Calculated properties

PBEsol predicts that HfSc2Ga4 in #71 (lattice fixed to that of HfTi2Ga4) has a mean distance to the nearest neighbour of 2.570 Å and a mean distance from the Sc site to its 7 nearest neighbours of 2.746 Å. r2SCAN gives CrVO4-type GaPO4 in Cmcm (on the lattice of AlPO4) a mean distance to the nearest neighbour of 1.582 Å and a mean distance from the Ga site to its 6 nearest neighbours of 1.955 Å. r2SCAN gives WC-type molybdenum monocarbide (+1.5% (0001) biaxial strain, out-of-plane dimension fixed) a mean distance to the nearest neighbour of 2.212 Å, a shortest distance from Mo to its first shell of neighbours of 2.212 Å and a longest distance from Mo to its first shell of neighbours of 2.212 Å. r2SCAN gives Ge2Si11C in #44 (lattice fixed to that of Sn2Si11C) a mean distance to the nearest neighbour of 2.340 Å and a mean distance from the Ge site to its 4 nearest neighbours of 2.415 Å. r2SCAN gives LaCoPtSi2 in #129 (lattice fixed to that of LaIrPtSi2) a mean distance to the nearest neighbour of 2.571 Å and a mean distance from the Co site to its 4 nearest neighbours of 2.365 Å. HSE06+D3 gives ruthenium(VIII) oxide (RuO4) in #15 (+2% (001) biaxial strain, out-of-plane dimension fixed) a mean distance to the nearest neighbour of 1.670 Å, a shortest distance from O to its first shell of neighbours of 1.670 Å and a longest distance from O to its first shell of neighbours of 1.671 Å. r2SCAN gives ZrZnPbAl in Pmmm (-2.4% biaxial strain in the (001) plane, other dimensions held) a mean distance to the nearest neighbour of 2.889 Å, a shortest distance from Pb to its first shell of neighbours of 2.889 Å and a longest distance from Pb to its first shell of neighbours of 3.034 Å. r2SCAN gives Fe4TiSi3 in P4/mmm (+2% biaxial strain in the (001) plane, other dimensions held) a mean distance to the nearest neighbour of 2.422 Å, a shortest distance from Ti to its first shell of neighbours of 2.468 Å and a longest distance from Ti to its first shell of neighbours of 2.468 Å.